Computed values

Within ωB97M-V//ωB97X-D3(BJ), gaseous Rh(thd)(CO)⁺ (cation of: carbonyl(2,2,6,6-tetramethyl-3,5-heptanedionato)rhodium) is found to have a multiplicity of the electronic ground state of 2.
Within ωB97M-V//ωB97X-D3(BJ), gaseous In(iPr-fmd)2⁺ (cation of: bis(N,N'-diisopropylformamidinato)indium) is found to have a multiplicity of the electronic ground state of 1.
gaseous W(PF3)2⁻ (anion of: bis(trifluorophosphine)tungsten) was studied in ωB97M-V//ωB97X-D3(BJ), where its multiplicity of the electronic ground state equals 2.
gaseous Co(OH)⁻ (anion of: hydroxocobalt) was studied in ωB97M-V//ωB97X-D3(BJ), where its multiplicity of the electronic ground state equals 4.
Within ωB97M-V//ωB97X-D3(BJ), gaseous Mo(EtCp)(CO)2 (name: dicarbonyl(ethylcyclopentadienyl)molybdenum) is found to have a multiplicity of the electronic ground state of 2.
gaseous GeOBr⁺ (rearranged, cation of: bromooxogermanium) was studied in ωB97M-V//ωB97X-D3(BJ), where its multiplicity of the electronic ground state equals 1.
Within ωB97M-V//PBE0-D3(BJ), gaseous CrBr3 is found to have a ground-state spin multiplicity (2S+1) of 4.
gaseous Hf(MeCp)2Me⁺ (cation of: methylbis(methylcyclopentadienyl)hafnium) was studied in ωB97M-V//ωB97X-D3(BJ), where its multiplicity of the electronic ground state equals 1.
Within ωB97M-V//ωB97X-D3(BJ), gaseous AsHBr⁺ (cation of: bromohydridoarsenic) is found to have a multiplicity of the electronic ground state of 1.
Within ωB97M-V//ωB97X-D3(BJ), gaseous NbMe⁻ (anion of: methylniobium) (remark: a ground state's spin is unsure) is found to have a multiplicity of the electronic ground state of 4.
gaseous Pd(OAc)2 was studied in ωB97M-V//PBE0-D3(BJ), where its ground-state spin multiplicity (2S+1) equals 1.
gaseous Ni(MeCp)F⁺ (cation of: fluoro(methylcyclopentadienyl)nickel) was studied in ωB97M-V//ωB97X-D3(BJ) (remark: spin-contaminated), where its multiplicity of the electronic ground state equals 2.
gaseous WCl5(CO) was studied in ωB97M-V//PBE0-D3(BJ), where its ground-state spin multiplicity (2S+1) equals 2.
gaseous CoH(PF3)4 was studied in ωB97M-V//PBE0-D3(BJ), where its ground-state spin multiplicity (2S+1) equals 1.
gaseous Ru(acac)⁻ (anion of: (acetylacetonato)ruthenium) was studied in ωB97M-V//ωB97X-D3(BJ), where its multiplicity of the electronic ground state equals 5.
Within ωB97M-V//ωB97X-D3(BJ), gaseous SiH2(SMe)⁺ (cation of: dihydrido(methanethiolato)silicon) is found to have a multiplicity of the electronic ground state of 1.
Within ωB97M-V//ωB97X-D3(BJ), gaseous Ru(NH2)3⁻ (anion of: triamidoruthenium) is found to have a multiplicity of the electronic ground state of 1.
gaseous AlMe(NMe3) (name: methyl(trimethylamine)aluminium) was studied in ωB97M-V//ωB97X-D3(BJ), where its multiplicity of the electronic ground state equals 1.
Within ωB97M-V//ωB97X-D3(BJ), gaseous LaF2⁻ (anion of: lanthanum difluoride) (remark: the ion may have a lower form) is found to have a multiplicity of the electronic ground state of 1.
gaseous RuCpH⁻ (anion of: (cyclopentadienyl)hydridoruthenium) was studied in ωB97M-V//ωB97X-D3(BJ) (remark: a ground state's spin is unsure), where its multiplicity of the electronic ground state equals 2.
Within ωB97M-V//ωB97X-D3(BJ), gaseous Se(OMe)⁺ (cation of: methoxoselenium) is found to have a multiplicity of the electronic ground state of 3.
Within ωB97M-V//ωB97X-D3(BJ), gaseous MoCpMe⁺ (cation of: (cyclopentadienyl)(methyl)molybdenum) is found to have a multiplicity of the electronic ground state of 4.
Within ωB97M-V//PBE0-D3(BJ), gaseous Ru(allyl)2(CO)2 is found to have a ground-state spin multiplicity (2S+1) of 1.
Within ωB97M-V//ωB97X-D3(BJ), gaseous FeCp (name: (cyclopentadienyl)iron) (remark: a ground state's spin is unsure) is found to have a multiplicity of the electronic ground state of 6.
Within ωB97M-V//ωB97X-D3(BJ), gaseous Ga(NMe3) (name: (trimethylamine)gallium) is found to have a multiplicity of the electronic ground state of 2.
gaseous ReCp(CO)2(NMe3) was studied in ωB97M-V//PBE0-D3(BJ), where its ground-state spin multiplicity (2S+1) equals 1.
Within ωB97M-V//ωB97X-D3(BJ), gaseous SeS (name: selenium monosulfide) is found to have a multiplicity of the electronic ground state of 3.
gaseous GaMe(NMe2)⁻ (anion of: (dimethylamido)(methyl)gallium) was studied in ωB97M-V//ωB97X-D3(BJ), where its multiplicity of the electronic ground state equals 1.
gaseous RuOF2 (name: difluorooxoruthenium) was studied in ωB97M-V//ωB97X-D3(BJ), where its multiplicity of the electronic ground state equals 1.
Within ωB97M-V//ωB97X-D3(BJ), gaseous ReH⁺ (cation of: rhenium monohydride) is found to have a multiplicity of the electronic ground state of 6.
gaseous NbMe3 (name: trimethylniobium) was studied in ωB97M-V//ωB97X-D3(BJ), where its multiplicity of the electronic ground state equals 3.
Within ωB97M-V//ωB97X-D3(BJ), gaseous Mo(PMe3)⁺ (cation of: (trimethylphosphine)molybdenum) is found to have a multiplicity of the electronic ground state of 6.